monoclinic zirconia, pair made of gallium on the zirconium site and nitrogen on the oxygen site, charge -1, spin 1/2, on the O site with 3 Zr at a mean 2.09 Å, about C1 symmetry, nucleus: O with 4 Zr at 2.13 to 2.30 Å, 3.06 Å from the atom with the most spin
functional: HSE
remark: this charge is never the stable one
smallest-magnitude principal value of the ¹⁷O hyperfine tensor: -2.37 MHz
intermediate-magnitude principal value of the ¹⁷O hyperfine tensor: -2.41 MHz
¹⁷O principal hyperfine coupling constant (largest in magnitude): -8.34 MHz
core-polarization contribution to the ¹⁷O isotropic hyperfine coupling constant: 1.37 MHz

monoclinic hafnium oxide, silver on the hafnium site, charge -2, spin 1/2, about C1 symmetry, nucleus: O with 2 Hf at 1.97 to 2.07 Å and 1 Ag at 2.07 Å, 2.07 Å from the atom with the most spin
functional: HSE
smallest-magnitude principal value of the ¹⁷O hyperfine tensor: -37.7 MHz
intermediate-magnitude principal value of the ¹⁷O hyperfine tensor: -38.1 MHz
¹⁷O principal hyperfine coupling constant (largest in magnitude): -92.3 MHz
core-polarization contribution to the ¹⁷O isotropic hyperfine coupling constant: 14.7 MHz